Calculated properties

According to DFT-r2SCAN, Pmc21 MgZnO2 doped with 1.3×10^21 cm^-3 F on O sites (3.12% substitution) (ordered alloy, periodic array of neutral dopants, site beside 2 Mg and 2 Zn, at the undoped r2SCAN lattice, site symmetry m) (remark: not checked against measurements; another form is close in energy, and other methods may prefer it) has a lattice strain along a if the cell were freed of 0.299 %, a lattice strain along b if the cell were freed of 0.355 %, a lattice strain along c if the cell were freed of 0.385 %, a linear lattice strain per dopant density of 2.62 Å³ and a computed change in the band gap from the dopants' lattice strain alone of -0.034 eV.